Computed values

[DFT-r2SCAN] Al2Si (Cmcm): mass density = 2.58 g/cc, energy relative to competing phases = 29 meV per atom, cohesive energy Ec = 3.92 eV per atom, N(EF) = 0.24 per eV per atom
[DFT-r2SCAN] Cr5CoGa2 (P4/mmm): mass density = 7.28 g/cc, energy relative to competing phases = 35 meV per atom, cohesive energy Ec = 3.53 eV per atom, N(EF) = 0.29 per eV per atom
[DFT-r2SCAN] TiMnGe (P-62m): mass density = 6.37 g/cc, energy relative to competing phases = -100 meV per atom, cohesive energy Ec = 4.51 eV per atom, N(EF) = 0.36 per eV per atom
[r2SCAN+U+rVV10] CoWO4(CO2) (Pc): mass density = 3.85 g/cc, energy relative to competing phases = 199 meV per atom
[DFT-r2SCAN] Cu2VO5 (P21/c): mass density = 4.92 g/cc, energy relative to competing phases = 23 meV per atom, cohesive energy Ec = 4.80 eV per atom
[DFT-r2SCAN] Gd2Cr3S12 (P-1): mass density = 3.99 g/cc, energy relative to competing phases = 135 meV per atom, cohesive energy Ec = 4.20 eV per atom
[r2SCAN+U] NiPd2O3 (Ama2): mass density = 7.39 g/cc, energy relative to competing phases = 45 meV per atom
[DFT-r2SCAN] CuFe5N4 (P4/mmm): mass density = 6.69 g/cc, energy relative to competing phases = 176 meV per atom, cohesive energy Ec = 4.59 eV per atom, N(EF) = 0.63 per eV per atom
[r2SCAN+U+rVV10] wurtzite-derived beta-copper(I) gallium oxide: mass density = 5.86 g/cc, energy relative to competing phases = 140 meV per atom; vs measured: CuGaO2 (R-3m): density = 6.034 g/cm³ (X-ray)
[DFT-r2SCAN] FeGa2 (P4/mmm): mass density = 7.35 g/cc, cohesive energy Ec = 3.54 eV per atom, N(EF) = 0.27 per eV per atom
[DFT-r2SCAN] HfNbMn3Ge (P63mc): mass density = 9.28 g/cc, energy relative to competing phases = 62 meV per atom, cohesive energy Ec = 4.68 eV per atom, N(EF) = 0.62 per eV per atom
[DFT-r2SCAN] Nd2Tb4O8(O2) (C2/c): mass density = 7.27 g/cc, energy relative to competing phases = 117 meV per atom
[r2SCAN+rVV10] Ti2Ni4P3 (Pm): mass density = 6.57 g/cc, energy relative to competing phases = 6 meV per atom, cohesive energy Ec = 5.40 eV per atom, N(EF) = 0.61 per eV per atom
[DFT-r2SCAN] niobium digermanide (Fddd): mass density = 8.08 g/cc, cohesive energy Ec = 5.02 eV per atom, N(EF) = 0.337 per eV per atom; vs measured: NbGe2 (CrSi2 type, P6222): density = 8.2 g/cm³ (x-ray density)
[DFT-r2SCAN] TaMoMn4Al2 (P4/mmm): mass density = 7.84 g/cc, energy relative to competing phases = 51 meV per atom, cohesive energy Ec = 4.39 eV per atom, N(EF) = 0.60 per eV per atom
[DFT-r2SCAN] CsAgF3 (I4/mcm): mass density = 5.53 g/cc, energy relative to competing phases = -40 meV per atom, cohesive energy Ec = 3.32 eV per atom
[DFT-r2SCAN] NdMn2SnSi (I4mm): mass density = 6.51 g/cc, energy relative to competing phases = 81 meV per atom, N(EF) = 0.50 per eV per atom
[DFT-r2SCAN] LaAuRuO4 (P2/c): mass density = 7.33 g/cc, energy relative to competing phases = 207 meV per atom, cohesive energy Ec = 5.32 eV per atom, N(EF) = 0.07 per eV per atom
[DFT-r2SCAN] VWCu2 (P4/nmm): mass density = 11.50 g/cc, energy relative to competing phases = 35 meV per atom, cohesive energy Ec = 5.11 eV per atom
[DFT-r2SCAN] PaIr3B2 (P4/mmm): mass density = 15.16 g/cc, energy relative to competing phases = 400 meV per atom, cohesive energy Ec = 7.00 eV per atom, N(EF) = 0.53 per eV per atom
[r2SCAN+rVV10] YInHfTe5 (Pm): mass density = 6.35 g/cc, cohesive energy Ec = 4.22 eV per atom, N(EF) = 0.175 per eV per atom
[DFT-r2SCAN] BGGSe (P4212), spin-restricted: mass density = 4.48 g/cc, cohesive energy Ec = 3.65 eV per atom; vs measured: BaGa2GeSe6 (trigonal, R3): density = 5.201 g/cm³ (X-ray density)
[DFT-r2SCAN] Sc5C2 (C2/m): mass density = 3.14 g/cc, energy relative to competing phases = 19 meV per atom, cohesive energy Ec = 5.53 eV per atom, N(EF) = 0.66 per eV per atom
[DFT-r2SCAN] Y3ScO6 (Pm): mass density = 5.16 g/cc, energy relative to competing phases = 37 meV per atom, cohesive energy Ec = 7.18 eV per atom